Simulation summary

Al3B2Sb5 (space group R3m) / HSE06 / calculated bandgap 0.3 eV
Ti2ZrVGe2 (space group P-4m2, tetragonal), biaxially strained by -1% in the (001) plane / HSEsol / calculated bandgap 0.0 eV